Calculated properties

## HgCd2SSe2 [Cm, no. 8]
DFT (PBEsol) results
ΔHf: -0.46 eV atom⁻¹